With r²SCAN, we obtain for Cl/θ-CuAl2(001) (Al termination, 1 adatom/cell) (surface cell area 144 Å²) a mean Al-Cl nearest-neighbour distance for bonds between added atoms and the substrate of 2.35 Å.